DFT results

compound & case & method & remark & result \\
\hline
elementary step CCC(C)CCHCO* + * → CHCC(C)CC* + CO* on Ru(10$\bar{1}$1) & - & harmonic transition-state theory on RPBE//rev-vdW-DF2 & - & log10 of the forward rate constant in s⁻¹ (200 °C) 11.6; log10 of the forward rate constant in s⁻¹ (300 °C) 12.0; log10 of the forward rate constant in s⁻¹ (400 °C) 12.3; log10 of the backward rate constant in s⁻¹ (300 °C, per site at unit coverages) 1.3 \\
reaction Mo(Cp)* + H* → Mo* + CpH* on Mo(111) & - & harmonic transition-state theory on RPBE//rev-vdW-DF2 & only an estimate, as no saddle converged & log10 of the forward rate constant in s⁻¹ (200 °C, per site at unit coverages) -13.8; log10 of the forward rate constant in s⁻¹ (300 °C, per site at unit coverages) -9.2; log10 of the forward rate constant in s⁻¹ (400 °C, per site at unit coverages) -6.0; log10 of the backward rate constant in s⁻¹ (300 °C, per site at unit coverages) 5.4 \\
reaction Rh(chd)* → Rh* + chd* on Rh(111) & chd: 1,3-cyclohexadiene & harmonic transition-state theory on RPBE//rev-vdW-DF2 & DFT didn't follow the whole path & log10 of the forward rate constant in s⁻¹ (200 °C) 2.4; log10 of the forward rate constant in s⁻¹ (300 °C) 4.2; log10 of the forward rate constant in s⁻¹ (400 °C) 5.4; log10 of the backward rate constant in s⁻¹ (300 °C, per site at unit coverages) 12.3 \\